Simulation summary

When the Mo_Ge defect in germanium (at the measured lattice, charge 0, spin 1, about Td symmetry, nucleus: Mo with 4 Ge at 2.48 to 2.49 Å, part of the defect and with the most spin) is calculated with DD-PBE0 on HSE06 geometries (remark: not checked against measurements), the quadrupole coupling eQVzz/h of ⁹⁵Mo is 0.00 MHz.
When the Mo_Si defect in 4H-carborundum (4H polytype, charge -1, spin 3/2, on the quasi-cubic site of Si, about Cs symmetry, nucleus: Mo with 4 C at 2.05 to 2.09 Å, part of the defect and with the most spin) is calculated with PBEsol on HSE06 geometries (remark: not checked against measurements), the quadrupole coupling eQVzz/h of ⁹⁵Mo is 5.60 MHz.